Calculated properties

Na4CaCd3Zr2O10 (space group P-1)
functional: PBE0
net magnetization: 0.00 μ_B/atom

Cu8Bi (space group P3, No. 143)
functional: r2SCAN
net magnetization: 0.00 μ_B/atom

CuCoIn2Se5 (space group P1, No. 1)
functional: r²SCAN+rVV10
net magnetization: 0.00 μ_B/atom

MgMn2Rh2P4 (space group P2_1/m, No. 11)
functional: r2SCAN
remark: the magnetic order is undecided
net magnetization: 0.40 μ_B/atom